At the r²SCAN level, Ga5Ir2Sr [Immm] shows a d_NN(Ir–Ga) of 2.38 angstrom and a d_NN(Sr–Ga) of 3.37 angstrom.

According to r²SCAN+rVV10, BiEu2K2Sb [P4mm] has a d_NN(Eu–Sb) of 3.25 angstrom, a d_NN(Eu–Bi) of 3.30 angstrom, a d_NN(K–Bi) of 3.52 angstrom and a d_NN(K–Sb) of 3.52 angstrom.

At the r²SCAN level, BaGa2Pd2Sc [P-3m1] shows a d_NN(Pd–Ga) of 2.58 angstrom, a d_NN(Sc–Pd) of 2.91 angstrom and a d_NN(Ba–Ga) of 3.57 angstrom.

According to r²SCAN, BN2Zr4 [Cmcm] has a d_NN(Zr–N) of 2.24 angstrom and a d_NN(Zr–B) of 2.41 angstrom.

According to r²SCAN, BaC2CuO6 [P-1] has a d_NN(C–O) of 1.26 angstrom, a d_NN(Cu–O) of 1.92 angstrom and a d_NN(Ba–O) of 2.74 angstrom.

At the r²SCAN level, As2CaPdRh [I-4m2] shows a d_NN(Pd–As) of 2.49 angstrom, a d_NN(Rh–As) of 2.49 angstrom and a d_NN(Ca–As) of 3.27 angstrom.

According to r²SCAN+U, AsLiNpO6 [P-1] has a d_NN(As–O) of 1.67 angstrom, a d_NN(Np–O) of 1.76 angstrom and a d_NN(Li–O) of 2.02 angstrom.

At the r²SCAN level, Ga2MgPd5 [I4/mmm] shows a d_NN(Mg–Pd) of 2.71 angstrom, a d_NN(Pd–Ga) of 2.71 angstrom and a Pd–Pd nearest-neighbor distance of 2.71 angstrom.